DFT results

USiPO in No. 26
functional: r²SCAN
net moment: 0.00 μB per atom

Zr3CoS6 in No. 148
functional: r²SCAN
net moment: 0.17 μB per atom

MoHg3F6 in No. 12
functional: r²SCAN+U+rVV10
net moment: 0.10 μB per atom

CoFeHf2 in No. 123
functional: r²SCAN
net moment: 0.29 μB per atom

NbYSi in No. 129
functional: r²SCAN
net moment: 0.22 μB per atom

Ti3CrAg3S8 in No. 166
functional: r²SCAN
net moment: 0.07 μB per atom

InGdBa2Se5 in No. 36
functional: r²SCAN+rVV10
net moment: 0.00 μB per atom

Y2CoNi3Ga4 in P-4m2
functional: r²SCAN
net moment: 0.00 μB per atom

U3LiK3S8 in No. 166
functional: r²SCAN+rVV10
net moment: 0.40 μB per atom

NbVCSe2 in P3m1
functional: r²SCAN+rVV10
net moment: 0.00 μB per atom

Mn2PdAu2 in C2/m
functional: r²SCAN
net moment: 0.00 μB per atom

Li9Co7O16 in P-1
functional: r²SCAN+U
net moment: 0.00 μB per atom

ZrVCo in Amm2
functional: r²SCAN
net moment: 0.00 μB per atom

ZrNpRb2O6 in No. 225
functional: r²SCAN
net moment: 0.00 μB per atom

FeMnMg14O16 in No. 123
functional: r²SCAN+U
net moment: 0.00 μB per atom

RaCuO2 in Cmcm
functional: r²SCAN
net moment: 0.00 μB per atom

CeSI in No. 61
functional: r²SCAN+rVV10
net moment: 0.33 μB per atom

NpIn2PbCl8 in No. 10
functional: r²SCAN+U
net moment: 0.00 μB per atom

OsICl6 in C2/m
functional: r²SCAN+rVV10
net moment: 0.00 μB per atom

Mn5Pd6Sn in P2/m
functional: r²SCAN
net moment: 0.00 μB per atom

Ir5V3 in No. 65
functional: r²SCAN
net moment: 0.00 μB per atom

Mn2Tl2Cl7 in No. 12
functional: r²SCAN+U+rVV10
net moment: 0.00 μB per atom

MnFeB in Pmma
functional: r²SCAN
net moment: 1.62 μB per atom

VAm2MgO6 in No. 12
functional: r²SCAN+U
net moment: 1.30 μB per atom